First-principles data

Within DFT-r2SCAN, LiNO3 (R-3c) is found to have a theoretical band gap of 3.67 eV.
NaSnTeI (P4/mmm, No. 123) was studied in DFT-HSE06, where its theoretical band gap equals 0.58 eV.
Cs2CuAuI6 (I4/mmm, No. 139) was studied in DFT-HSE06, where its theoretical band gap equals 1.07 eV.
SbAs3Se6 (P1, No. 1) was studied in DFT-HSE06, where its theoretical band gap equals 1.83 eV.
silver hexathiohypodiphosphate (P312, No. 149) was studied in r2SCAN+D4, where its theoretical band gap equals 1.09 eV.
KUVO6 (Cmme, No. 67) was studied in r2SCANh, where its theoretical band gap equals 3.80 eV.
Experimentally, BiSeI (Pnma) has a band gap of 1.32 eV (SbSI type). bismuth selenide iodide (Pnma, No. 62) was studied in DFT-HSE06, where its theoretical band gap equals 2.09 eV.
In the lab, CuCl (F-43m) shows a band gap of 3.3 eV. CuCl (I41/a) was studied in DFT-HSE06, where its theoretical band gap equals 3.18 eV.